Simulation summary

formula	space group	case	theory	remark	result
AlGaAsSb	R3m	+2% biaxial strain in the (0001) plane	PBE+D3(BJ)	without LO-TO splitting	highest zone-center phonon 318 cm-1
Mn<sub>3</sub>In<sub>2</sub>ScO<sub>9</sub>	P-3c1	-	DFT (r2SCAN)	-	largest spin moment on one atom 3.670 μB